First-principles data

Q: What does DFT-r2SCAN give for NaCl-type lanthanum monoxide?
A: The transport spin polarization (negative if minority spins dominate) is 0.0 %, the smallest unscreened plasma frequency for any polarisation direction is 6.75 eV, the intraband plasma frequency maximised over crystal directions is 6.75 eV, the ρλ product is 8.8 10⁻¹⁶ Ω m², the product of bulk resistivity and mean free path along the most favourable axis is 8.8 10⁻¹⁶ Ω m² and the resistivity–mean free path product along the least favorable axis is 8.8 10⁻¹⁶ Ω m².

Task: estimate the DFT-r2SCAN result for ScNi$_{4}$Be$_{8}$ (I4/mmm).
Answer: transport spin polarization (negative if minority spins dominate) 0.0 %, smallest unscreened plasma frequency for any polarisation direction 4.56 eV, intraband plasma frequency maximised over crystal directions 5.57 eV, ρλ product 9.3 10⁻¹⁶ Ω m², bulk resistivity × electron MFP along the best axis 8.6 10⁻¹⁶ Ω m² and resistivity–mean free path product along the least favorable axis 11.1 10⁻¹⁶ Ω m²

Task: estimate the r2SCAN+rVV10 result for LuY2IrI3 (No. 11).
Answer: transport spin polarization (negative if minority spins dominate) 0.0 %, r.m.s. velocity on the Fermi surface 3.03 10⁵ m/s, smallest unscreened plasma frequency for any polarisation direction 0.37 eV, ρλ product 60.6 10⁻¹⁶ Ω m², product of bulk resistivity and mean free path along the most favourable axis 30.4 10⁻¹⁶ Ω m² and resistivity–mean free path product along the least favorable axis 650.3 10⁻¹⁶ Ω m²

Q: What does DFT-r2SCAN give for Mo$_{3}$Re$_{2}$C (P4$_{1}$32)?
A: The transport spin polarization (negative if minority spins dominate) is 0.0 %, the smallest unscreened plasma frequency for any polarisation direction is 2.23 eV, the intraband plasma frequency maximised over crystal directions is 2.23 eV, the ρλ product is 19.7 10⁻¹⁶ Ω m², the product of bulk resistivity and mean free path along the most favourable axis is 19.7 10⁻¹⁶ Ω m² and the resistivity–mean free path product along the least favorable axis is 19.7 10⁻¹⁶ Ω m².